DFT results

compound; symmetry; theory; net magnetic moment [μB per atom]
Co1 Ir1 O6 Pt1; #163; r2SCAN+U; 0.00